Simulation summary

We ran r2SCAN on HfTaNb (space group P4/nmm) and found that its volume is 19.4 Å3/atom.